Computed values

r2SCAN+rVV10 predicts that zinc-blende Al0.67Sc0.33N co-doped with 8.33% Be on the cation sublattice and 8.33% O on the anion sublattice (0 GPa, Al28Sc16Be4N44O4 quasirandom supercell, single configuration) (remark: not checked against measurements) has an a-axis lattice constant of 4.507 Å.

r²SCAN gives layered hexagonal (held flat) Al0.67Sc0.33N with La on 8.33% of the cation sites (clamped to the wurtzite phase's (0001) plane at -2% biaxial strain, one quasi-random Al28Sc16La4N48 cell) (remark: not checked against measurements) an a-axis lattice constant of 3.267 Å and a unit-cell dimension along the c axis of 4.890 Å.

Experiment gives HgBa (Pm-3m) a = 4.133 Å (CsCl type). GGA-PBEsol predicts that HgBa [Pm-3m] has a cell parameter a of 4.090 Å.

r²SCAN predicts that AlN (wurtzite), Mg content 16.7% and Ta content 8.33% of cation sites ((0001) film, εxx = εyy = 0%, single SQS cell (Al36Mg8Ta4N48)) (remark: not checked against measurements) has an a-axis lattice constant of 3.184 Å and a unit-cell dimension along the c axis of 5.033 Å.

DFT-LDA gives aluminum-doped TiO2 anatase (2 Al in place of titanium and 1 vacant oxygen site in 16 formula units) (lowest-energy arrangement identified, zero stress, space group P2/m, ideal anatase cell setting with a ≤ b) (remark: not checked against measurements; its symmetry isn't settled) an a-axis lattice constant of 3.691 Å, a cell parameter along the b axis of 3.779 Å, a length of lattice vector c of 9.553 Å, a cell volume divided by the number of formula units of 33.30 Å³ and a maximum deviation from 90° of the angles between lattice vectors of 1.2 deg.

DFT-LDA gives wurtzite AlN with In on 16.7% of the cation sites ((0001) film at 0% biaxial strain, one quasi-random Al40In8N48 cell) (remark: not checked against measurements) an a-axis lattice constant of 3.153 Å and a unit-cell dimension along the c axis of 5.073 Å.

r²SCAN predicts that AuTi3H3 [Pm-3n] has a cell parameter a of 5.269 Å.

GGA-PBEsol predicts that wurtzite-structure GaN with 4.17% of its cation sites occupied by B ((0001) film, εxx = εyy = -1%, single SQS cell (Ga46B2N48)) (remark: not checked against measurements) has an a-axis lattice constant of 3.124 Å and a unit-cell dimension along the c axis of 5.169 Å.

GGA-PBEsol gives polar orthorhombic (Pca21) ZrO2 ((011) film at -1% biaxial strain) (remark: not checked against measurements) an a-axis lattice constant of 5.204 Å, a unit-cell edge b of 5.052 Å and a unit-cell dimension along the c axis of 5.065 Å.

GGA-PBEsol predicts that anatase TiO2 co-doped with 4 In and 4 Sb on Ti sites per 8 formula units (lowest-energy arrangement identified, zero stress, space group I-4m2, ideal anatase cell setting with a ≤ b) (remark: not checked against measurements) has an a-axis lattice constant of 3.972 Å, a cell parameter along the b axis of 3.972 Å, a length of lattice vector c of 10.585 Å and a cell volume divided by the number of formula units of 41.76 Å³.

GGA-PBEsol gives layered hexagonal (held flat) AlN with Zn on 8.33% of the cation sites and Si on 8.33% of the cation sites (clamped to the wurtzite phase's (0001) plane at 0% biaxial strain, one quasi-random Al40Zn4Si4N48 cell) (remark: not checked against measurements) an a-axis lattice constant of 3.109 Å and a unit-cell dimension along the c axis of 4.468 Å.

GGA-PBEsol predicts that B3 (zinc blende) AlN with compensating vacancy fractions of 2.08% on the cation site and 2.08% on the N site (variable-cell relaxation to zero stress, Al47N47 supercell) has an a-axis lattice constant of 4.388 Å.

r²SCAN gives layered hexagonal (held flat) AlN with Y on 16.7% of the cation sites (clamped to the wurtzite phase's (0001) plane at +1% biaxial strain, one quasi-random Al40Y8N48 cell) (remark: not checked against measurements) an a-axis lattice constant of 3.260 Å and a unit-cell dimension along the c axis of 4.618 Å.

r2SCAN+rVV10 predicts that SrTiO3 in the perovskite structure with 1 La and 1 Al substituting for Sr and Ti, respectively, per 4 f.u. (most stable configuration found, (110)-oriented film, +2% epitaxial strain, P1 symmetry, pseudocubic a ≤ b) (remark: not checked against measurements; for one orientation of the dopants) has an a-axis lattice constant of 3.877 Å, a cell parameter along the b axis of 3.879 Å, a length of lattice vector c of 3.943 Å, a cell volume divided by the number of formula units of 59.24 Å³, an average bond angle at the anions bridging octahedra of 171.4 deg and a maximum deviation from 90° of the angles between lattice vectors of 1.9 deg.

r2SCAN+rVV10 gives AlN (wurtzite), Ca content 8.33% and Hf content 8.33% of cation sites ((0001) film, εxx = εyy = -1%, single SQS cell (Al40Ca4Hf4N48)) (remark: not checked against measurements) an a-axis lattice constant of 3.171 Å and a unit-cell dimension along the c axis of 5.084 Å.

DFT-LDA gives TiO2:Al,H (rutile, 1 Al_Ti + 1 H_i in 8 f.u.) (most stable configuration found, (101)-oriented film pseudomorphic on SnO2, P1 symmetry, axes of the ideal rutile cell) (remark: not checked against measurements; for one orientation of the dopants) an a-axis lattice constant of 4.793 Å, a cell parameter along the b axis of 4.647 Å, a length of lattice vector c of 2.889 Å, a cell volume divided by the number of formula units of 32.09 Å³ and a maximum deviation from 90° of the angles between lattice vectors of 4.0 deg.

r²SCAN predicts that wurtzite ZnO ((0001) film at -1% biaxial strain) (remark: not checked against measurements) has an a-axis lattice constant of 3.203 Å and a unit-cell dimension along the c axis of 5.264 Å.

GGA-PBEsol gives rutile TiO2 with 2 Ti replaced by Al and 1 oxygen vacancy in a supercell of 16 formula units (most stable configuration found, (101)-oriented film at 50% of the strain needed to lattice-match MoO2, P1 symmetry, axes of the ideal rutile cell) (remark: not checked against measurements; the rutile cell can't hold a distortion that may lower it; for one orientation of the dopants) an a-axis lattice constant of 4.598 Å, a cell parameter along the b axis of 4.713 Å, a length of lattice vector c of 2.918 Å, a cell volume divided by the number of formula units of 31.60 Å³ and a maximum deviation from 90° of the angles between lattice vectors of 1.5 deg.

GGA-PBEsol predicts that Ca-alloyed rock-salt MgO containing 1 Ca in place of Mg per 16 formula units (stress-free, space group Im-3m, pseudocubic axes a ≤ b ≤ c) (remark: not checked against measurements) has an a-axis lattice constant of 4.253 Å, a cell parameter along the b axis of 4.253 Å, a length of lattice vector c of 4.253 Å and a cell volume divided by the number of formula units of 19.24 Å³.

HSE predicts that wurtzite GaN with Zn on 8.33% of the cation sites and Ge on 8.33% of the cation sites (stress-free, one quasi-random Ga40Zn4Ge4N48 cell) (remark: not checked against measurements) has an a-axis lattice constant of 3.187 Å and a unit-cell dimension along the c axis of 5.185 Å.

r²SCAN gives ZB GaN containing 41.7% indium (cation basis) (0 GPa, Ga28In20N48 quasirandom supercell, single configuration) (remark: not checked against measurements) an a-axis lattice constant of 4.704 Å.

DFT-LDA gives AlN (wurtzite), Be content 8.33% and Sn content 8.33% of cation sites (0 GPa, Al40Be4Sn4N48 quasirandom supercell, single configuration) (remark: not checked against measurements) an a-axis lattice constant of 3.101 Å and a unit-cell dimension along the c axis of 4.960 Å.

HSE gives GaN (wurtzite), Li content 2.08% and Zr content 4.17% of cation sites (0 GPa, Ga45Zr2LiN48 quasirandom supercell, single configuration) (remark: not checked against measurements) an a-axis lattice constant of 3.205 Å and a unit-cell dimension along the c axis of 5.187 Å.

r2SCAN+rVV10 predicts that Hf0.5Zr0.5O2 (polar orthorhombic, No. 29) doped with Gd on 3.12% of cation sites and F on 1.56% of anion sites (0 GPa, Zr16Hf15GdO63F quasirandom supercell, single configuration) (remark: not checked against measurements) has an a-axis lattice constant of 5.262 Å, a unit-cell edge b of 5.053 Å and a unit-cell dimension along the c axis of 5.079 Å.

GGA-PBEsol predicts that polar orthorhombic (Pca21) ZrO2 with Ti on 6.25% of the cation sites ((001) film at -1% biaxial strain, one quasi-random Zr30Ti2O64 cell) (remark: not checked against measurements) has an a-axis lattice constant of 5.196 Å, a unit-cell edge b of 4.980 Å and a unit-cell dimension along the c axis of 5.087 Å.

GGA-PBEsol predicts that the polar Pca2₁ phase of Hf0.5Zr0.5O2 with 3.12 cat.% Mg and compensating vacancies on 1.56% of O sites ((001) film, εxx = εyy = +2%, single SQS cell (Zr16Hf15MgO63)) (remark: not checked against measurements) has an a-axis lattice constant of 5.339 Å, a unit-cell edge b of 5.134 Å and a unit-cell dimension along the c axis of 5.009 Å.

r2SCAN+rVV10 predicts that polar orthorhombic (Pca21) HfO2 with Ga on 12.5% of the cation sites and Ta on 12.5% of the cation sites (0 GPa, Hf24Ga4Ta4O64 quasirandom supercell, single configuration) (remark: not checked against measurements) has an a-axis lattice constant of 5.250 Å, a unit-cell edge b of 4.961 Å and a unit-cell dimension along the c axis of 5.010 Å.

DFT-LDA gives wurtzite Al0.67Sc0.33N with Y on 8.33% of the cation sites ((0001) film at -3% biaxial strain, one quasi-random Al28Sc16Y4N48 cell) (remark: not checked against measurements) an a-axis lattice constant of 3.211 Å and a unit-cell dimension along the c axis of 5.137 Å.

DFT-LDA gives AlN (wurtzite), Zn content 16.7% and Si content 16.7% of cation sites ((0001) film, εxx = εyy = 0%, single SQS cell (Al32Zn8Si8N48)) (remark: not checked against measurements) an a-axis lattice constant of 3.079 Å and a unit-cell dimension along the c axis of 4.968 Å.

r2SCAN+rVV10 predicts that wurtzite AlN with Ca on 4.17% of the cation sites and Zr on 4.17% of the cation sites (stress-free, one quasi-random Al44Ca2Zr2N48 cell) (remark: not checked against measurements) has an a-axis lattice constant of 3.156 Å and a unit-cell dimension along the c axis of 5.007 Å.

r²SCAN predicts that GaN with 16.7% cation-site Gd doping in the layered-hexagonal (h-BN-type) phase, layers held planar (film constrained in plane to the (0001) net of the wurtzite phase, equibiaxial strain -3%, alloy modeled by one Ga40Gd8N48 SQS) (remark: not checked against measurements) has an a-axis lattice constant of 3.199 Å and a unit-cell dimension along the c axis of 6.048 Å.

r2SCAN+rVV10 predicts that AlN with 41.7% cation-site Er doping in the layered-hexagonal (h-BN-type) phase, layers held planar (0 GPa, Al28Er20N48 quasirandom supercell, single configuration) (remark: not checked against measurements) has an a-axis lattice constant of 3.573 Å and a unit-cell dimension along the c axis of 4.575 Å.